First-principles data

SmCoGe2 (space group Cmcm)
functional: r²SCAN
density: 8.18 g/cm³
energy above competing phases: -12 meV/atom
states at Fermi level: 0.44 per eV per atom